## hexagonal Ta-Fe-Al compound Ta$_{2}$FeAl$_{3}$ [P6$_{3}$/mmc, no. 194]
r2SCAN + SOC results
magnetic anisotropy constant: -2.14 MJ/m³
magnetic anisotropy energy: -1.2 meV per magnetic atom

## monoclinic Fe-Sn compound Fe$_{5}$Sn [C2/m, no. 12]
r2SCAN + SOC results
magnetic anisotropy constant: 0.55 MJ/m³
magnetic anisotropy energy: 0.054 meV per magnetic atom
magnetic anisotropy field: 0.72 T
magnetic hardness parameter: 0.43
bound on the energy product: 689 kJ/m³

## tetragonal Zr-Mn-Zn compound Zr$_{5}$Mn$_{4}$Zn [P4/mmm, no. 123]
r2SCAN + SOC results
magnetic anisotropy constant: 0.29 MJ/m³
magnetic anisotropy energy: 0.086 meV per magnetic atom

## monoclinic copper vanadium telluride (CuVTe$_{2}$) [P2$_{1}$/m, no. 11]
r2SCAN + SOC results
magnetic anisotropy constant: 1.02 MJ/m³
magnetic anisotropy energy: 0.58 meV per magnetic atom
magnetic anisotropy field: 10 T
magnetic hardness parameter: 4.44
bound on the energy product: 13 kJ/m³

## CaPdIrO6 [P-31c]
r2SCAN + SOC results
magnetic anisotropy constant: 23.9 MJ/m³
magnetic anisotropy energy: 17 meV per magnetic atom

## SrCrIrP2 [I-4m2]
r2SCAN + SOC results
magnetic anisotropy constant: -1.94 MJ/m³
magnetic anisotropy energy: -1.1 meV per magnetic atom

## CaMnSi [P4/nmm]
r2SCAN + SOC results
magnetic anisotropy constant: 0.28 MJ/m³

## tetragonal barium cobalt platinum nitride (Ba$_{2}$CoPtN) [P4/mmm, no. 123]
r2SCAN + SOC results
magnetic anisotropy constant: -0.48 MJ/m³
magnetic anisotropy energy: -0.34 meV per magnetic atom

## tetragonal Nb-Cr-Ir compound Nb$_{2}$CrIr$_{9}$ [P4/mmm, no. 123]
r2SCAN + SOC results
magnetic anisotropy constant: 1.81 MJ/m³
magnetic anisotropy energy: 2.0 meV per magnetic atom

## trigonal Eu$_{2}$GeI$_{6}$ [P$\bar{3}$1m, no. 162]
r2SCAN + SOC results
magnetic anisotropy constant: 0.087 MJ/m³
magnetic anisotropy energy: 0.10 meV per magnetic atom

## orthorhombic Mn-Pd-Pt compound Mn$_{5}$Pd$_{4}$Pt [Pmmm, no. 47]
r2SCAN + SOC results
magnetic anisotropy constant: 0.21 MJ/m³
magnetic anisotropy energy: 0.039 meV per magnetic atom

## trigonal CsMo(SO$_{4}$)$_{2}$ [P$\bar{3}$, no. 147]
r2SCAN + SOC results
magnetic anisotropy constant: -0.046 MJ/m³
magnetic anisotropy energy: -0.054 meV per magnetic atom

## WCrNi14 [P4/mmm]
r2SCAN + SOC results
magnetic anisotropy constant: -1.47 MJ/m³
magnetic anisotropy energy: -0.32 meV per magnetic atom

## tetragonal Mn-Pd-Ga compound Mn$_{2}$Pd$_{9}$Ga [P4/mmm, no. 123]
r2SCAN + SOC results
magnetic anisotropy constant: 0.20 MJ/m³
magnetic anisotropy energy: 0.11 meV per magnetic atom
magnetic anisotropy field: 0.78 T
magnetic hardness parameter: 0.78
bound on the energy product: 83 kJ/m³

## Zr2Co5ZnB2 [P4/mbm]
r2SCAN + SOC results
magnetic anisotropy constant: 0.17 MJ/m³
magnetic anisotropy energy: 0.031 meV per magnetic atom

## Ti6FeGa2 [P-62m]
r2SCAN + SOC results
magnetic anisotropy constant: 0.011 MJ/m³
magnetic anisotropy energy: 0.0097 meV per magnetic atom

## tetragonal Fe-Co-Ga compound FeCoGa$_{2}$ [P4/mmm, no. 123]
r2SCAN + SOC results
magnetic anisotropy constant: 0.32 MJ/m³
magnetic anisotropy energy: 0.095 meV per magnetic atom

## cubic Y-Co-Ir compound Y$_{2}$CoIr [Fm$\bar{3}$m, no. 225]
r2SCAN + SOC results
magnetic anisotropy constant: -18.6 MJ/m³
magnetic anisotropy energy: -9.2 meV per magnetic atom

## Y2CoNi3Si4 [P-4m2]
r2SCAN + SOC results
magnetic anisotropy constant: -0.048 MJ/m³
magnetic anisotropy energy: -0.043 meV per magnetic atom

## tetragonal V-Co compound V$_{4}$Co$_{5}$ [I4/mmm, no. 139]
r2SCAN + SOC results
magnetic anisotropy constant: 0.0035 MJ/m³
magnetic anisotropy energy: 0.0006 meV per magnetic atom

## MnC6O2N6H8 [C2/m]
r2SCAN + SOC results
magnetic anisotropy constant: 0.011 MJ/m³
magnetic anisotropy energy: 0.017 meV per magnetic atom

## hexagonal Co-Sn compound Co$_{2}$Sn$_{3}$ [P6$_{3}$/mmc, no. 194]
r2SCAN + SOC results
magnetic anisotropy constant: -2.26 MJ/m³
magnetic anisotropy energy: -0.66 meV per magnetic atom

## tetragonal Fe-Pd-Zn compound FePd$_{5}$Zn$_{4}$ [P4/mmm, no. 123]
r2SCAN + SOC results
magnetic anisotropy constant: -0.41 MJ/m³
magnetic anisotropy energy: -0.36 meV per magnetic atom

## orthorhombic Y-Mn-Al compound YMnAl$_{4}$ [Pmma, no. 51]
r2SCAN + SOC results
magnetic anisotropy constant: 0.0022 MJ/m³
magnetic anisotropy energy: 0.0014 meV per magnetic atom

## tetragonal Th-Fe-Al compound ThFe$_{4}$Al$_{8}$ [I4/mmm, no. 139]
r2SCAN + SOC results
magnetic anisotropy constant: 1.69 MJ/m³
magnetic anisotropy energy: 0.52 meV per magnetic atom

## tetragonal barium cobalt germanide (BaCoGe) [P4/nmm, no. 129]
r2SCAN + SOC results
magnetic anisotropy constant: 0.23 MJ/m³
magnetic anisotropy energy: 0.12 meV per magnetic atom

## GdZnSbO [P4/nmm]
r2SCAN + SOC results
magnetic anisotropy constant: -0.13 MJ/m³
magnetic anisotropy energy: -0.064 meV per magnetic atom

## rhombohedral bismuth magnesium manganese oxide (BiMg$_{2}$MnO$_{6}$) [R3, no. 146]
r2SCAN + SOC results
magnetic anisotropy constant: -0.068 MJ/m³
magnetic anisotropy energy: -0.047 meV per magnetic atom

## orthorhombic Zr-Co-Cu compound Zr$_{2}$CoCu [Amm2, no. 38]
r2SCAN + SOC results
magnetic anisotropy constant: 0.15 MJ/m³
magnetic anisotropy energy: 0.062 meV per magnetic atom

## trigonal sodium lanthanum europium fluoride (NaLaEuF$_{6}$) [P3, no. 143]
r2SCAN + SOC results
magnetic anisotropy constant: -0.15 MJ/m³
magnetic anisotropy energy: -0.12 meV per magnetic atom

## tetragonal scandium iron gold carbide (Sc$_{2}$FeAuC) [P4/mmm, no. 123]
r2SCAN + SOC results
magnetic anisotropy constant: -2.04 MJ/m³
magnetic anisotropy energy: -0.99 meV per magnetic atom

## orthorhombic Ti-Mn compound Ti$_{2}$Mn [Cmcm, no. 63]
r2SCAN + SOC results
magnetic anisotropy constant: 0.036 MJ/m³
magnetic anisotropy energy: 0.0098 meV per magnetic atom